Compound, Case, Theory, Remark, Result
gaseous InF3(C2H4), name: (ethylene)trifluoroindium, ωB97M-V//ωB97X-D3(BJ), not checked against measurements, vertical IE 12.31 eV; adiabatic ionization energy (rearranged cation) 10.24 eV; vertical electron affinity EA_v 0.27 eV; adiabatic EA 1.86 eV; VDE (anion) 3.22 eV
gaseous HNC, name: hydrogen isocyanide, r2SCAN-D4//ωB97X-D3(BJ), this method's mean absolute error is over its lab check's limit, vertical IE 11.92 eV
gaseous Mo(NtBu)Br, name: bromo(tert-butylimido)molybdenum, PBE0-D3(BJ)//ωB97X-D3(BJ), not checked against measurements, vertical IE 7.76 eV; IE_ad 7.23 eV; vertical electron affinity EA_v 0.96 eV; adiabatic EA 1.05 eV; VDE (anion) 1.06 eV
gaseous ZnMe2(PH3), name: dimethyl(phosphine)zinc, r2SCAN-D4//ωB97X-D3(BJ), not checked against measurements, vertical IE 8.66 eV; IE_ad 7.72 eV
gaseous FeCl(CO)2, name: dicarbonylchloroiron, CCSD(T)//ωB97X-D3(BJ), not checked against measurements; a ground state's spin is unsure, vertical IE 8.10 eV; IE_ad 7.70 eV; vertical electron affinity EA_v 1.58 eV; adiabatic EA 2.22 eV
gaseous HfO(OH)2, name: dihydroxooxohafnium, B2GP-PLYP-D3(BJ)//ωB97X-D3(BJ), not checked against measurements, vertical IE 10.38 eV; IE_ad 9.27 eV; vertical electron affinity EA_v 1.22 eV; adiabatic EA 1.36 eV; VDE (anion) 1.46 eV
gaseous SiClBr2, name: dibromochlorosilyl radical, r2SCAN-D4//ωB97X-D3(BJ), not checked against measurements, vertical IE 8.86 eV; vertical electron affinity EA_v 1.86 eV; adiabatic EA 2.84 eV; VDE (anion) 3.56 eV
gaseous InH2(iPr), name: dihydrido(isopropyl)indium, r2SCAN-D4//ωB97X-D3(BJ), not checked against measurements, vertical IE 8.53 eV; IE_ad 7.53 eV; vertical electron affinity EA_v 0.36 eV; adiabatic EA 0.65 eV; VDE (anion) 1.25 eV
gaseous Nb(OEt)4, name: tetraethoxoniobium, PBE0-D3(BJ)//ωB97X-D3(BJ), not checked against measurements, vertical IE 5.96 eV; IE_ad 4.74 eV; adiabatic EA 0.39 eV; VDE (anion) 0.90 eV
gaseous Ge(OH)2, name: dihydroxogermanium, PBE0-D3(BJ)//ωB97X-D3(BJ), not checked against measurements, vertical IE 10.13 eV; IE_ad 9.58 eV; adiabatic EA 0.14 eV; VDE (anion) 0.59 eV
gaseous Si(OEt)3, name: triethoxosilicon, PBE0-D3(BJ)//ωB97X-D3(BJ), not checked against measurements, vertical IE 7.43 eV; IE_ad 5.88 eV; vertical electron affinity EA_v 0.40 eV; adiabatic EA 1.34 eV; VDE (anion) 2.22 eV
gaseous Nb(SiH3)Cl4, name: tetrachloro(silyl)niobium, B2GP-PLYP-D3(BJ)//ωB97X-D3(BJ), not checked against measurements, vertical IE 9.33 eV; adiabatic ionization energy (rearranged cation) 7.60 eV; vertical electron affinity EA_v 2.22 eV; adiabatic EA 2.69 eV; VDE (anion) 3.08 eV
gaseous POCl3, name: phosphoryl chloride, B2GP-PLYP-D3(BJ)//ωB97X-D3(BJ), not checked against measurements, vertical IE 11.92 eV; IE_ad 11.11 eV; adiabatic EA 1.65 eV; VDE (anion) 3.49 eV
gaseous SnF2(OH), name: difluoro(hydroxo)tin, CCSD(T)//ωB97X-D3(BJ), not checked against measurements, vertical IE 10.34 eV; IE_ad 9.34 eV; vertical electron affinity EA_v 3.10 eV; adiabatic EA 3.79 eV; VDE (anion) 4.39 eV
gaseous Zr(NMe2)2(OH), name: bis(dimethylamido)(hydroxo)zirconium, PBE0-D3(BJ)//ωB97X-D3(BJ), not checked against measurements, vertical IE 5.59 eV; IE_ad 5.49 eV; vertical electron affinity EA_v 0.00 eV; adiabatic EA 0.12 eV; VDE (anion) 0.31 eV
gaseous SeH(OtBu), name: (tert-butoxo)hydridoselenium, B2GP-PLYP-D3(BJ)//ωB97X-D3(BJ), not checked against measurements, vertical IE 8.77 eV; adiabatic EA 0.61 eV; VDE (anion) 2.44 eV
gaseous NbI2, name: niobium diiodide, r2SCAN-D4//ωB97X-D3(BJ), not checked against measurements, vertical IE 8.00 eV; IE_ad 7.55 eV; adiabatic EA 1.99 eV
gaseous IrClBr2, name: dibromochloroiridium, B2GP-PLYP-D3(BJ)//ωB97X-D3(BJ), not checked against measurements, vertical IE 9.16 eV; vertical electron affinity EA_v 3.13 eV
gaseous SiF2Cl, name: chlorodifluorosilyl radical, B2GP-PLYP-D3(BJ)//ωB97X-D3(BJ), not checked against measurements, vertical IE 10.02 eV; vertical electron affinity EA_v 1.64 eV; VDE (anion) 3.43 eV
gaseous Te(SH), name: (sulfanyl)tellurium, CCSD(T)//ωB97X-D3(BJ), not checked against measurements, vertical IE 8.52 eV; vertical electron affinity EA_v 1.88 eV; adiabatic EA 2.04 eV; VDE (anion) 2.04 eV
gaseous MnH(CO)4, name: tetracarbonylhydridomanganese, PBE0-D3(BJ)//ωB97X-D3(BJ), not checked against measurements, vertical IE 8.72 eV; vertical electron affinity EA_v 1.93 eV; adiabatic EA 2.30 eV; VDE (anion) 2.57 eV
gaseous V(SH)4, name: tetrakis(sulfanyl)vanadium, B2GP-PLYP-D3(BJ)//ωB97X-D3(BJ), not checked against measurements, vertical IE 7.61 eV; IE_ad 7.37 eV; vertical electron affinity EA_v 1.98 eV; adiabatic EA 2.47 eV
gaseous SbCl2(NMe2), name: dichloro(dimethylamido)antimony, CCSD(T)//ωB97X-D3(BJ), not checked against measurements, vertical IE 8.92 eV; IE_ad 8.22 eV; adiabatic EA 1.40 eV; VDE (anion) 2.89 eV
gaseous Sn(SiH3)2, name: bis(silyl)tin, B2GP-PLYP-D3(BJ)//ωB97X-D3(BJ), not checked against measurements, vertical IE 8.23 eV; adiabatic ionization energy (rearranged cation) 7.37 eV; vertical electron affinity EA_v 1.68 eV; adiabatic EA 1.85 eV; VDE (anion) 1.97 eV
gaseous CH2FBr, name: bromofluoromethane, PBE0-D3(BJ)//ωB97X-D3(BJ), -, vertical IE 10.81 eV; IE_ad 10.66 eV
gaseous Ru(C4H6)(CO)3, name: (butadiene)tricarbonylruthenium, B2GP-PLYP-D3(BJ)//ωB97X-D3(BJ), not checked against measurements, "vertical IE 8.57 eV; IE_ad 7.88 eV; EA (adiabatic, to the rearranged anion) 0.55 eV; VDE (rearranged anion) 2.49 eV"
gaseous CoF2Cl, name: chlorodifluorocobalt, CCSD(T)//ωB97X-D3(BJ), not checked against measurements, vertical IE 12.28 eV; vertical electron affinity EA_v 3.75 eV; adiabatic EA 4.03 eV
gaseous Zr(CH2tBu)Cl3, name: trichloro(neopentyl)zirconium, PBE0-D3(BJ)//ωB97X-D3(BJ), not checked against measurements, vertical IE 9.39 eV; adiabatic ionization energy (rearranged cation) 8.53 eV; vertical electron affinity EA_v 0.71 eV; adiabatic EA 1.20 eV; VDE (anion) 1.73 eV
gaseous B(OiPr), name: isopropoxoboron, PBE0-D3(BJ)//ωB97X-D3(BJ), not checked against measurements, vertical IE 8.74 eV; IE_ad 8.40 eV
gaseous BCl3(AsH3), name: (arsine)trichloroboron, ωB97M-V//ωB97X-D3(BJ), not checked against measurements, vertical IE 10.31 eV; AEA (anion consists of loosely bound fragments) 1.89 eV; vertical detachment energy of the anion (weakly bound fragments) 5.03 eV
gaseous YCl3(C2H4), name: trichloro(ethylene)yttrium, ωB97M-V//ωB97X-D3(BJ), not checked against measurements, vertical IE 11.15 eV; vertical electron affinity EA_v 0.85 eV; adiabatic EA 1.82 eV; VDE (anion) 2.74 eV
gaseous SnMe3(SMe), name: (methanethiolato)trimethyltin, r2SCAN-D4//ωB97X-D3(BJ), not checked against measurements, vertical IE 8.09 eV; IE_ad 7.88 eV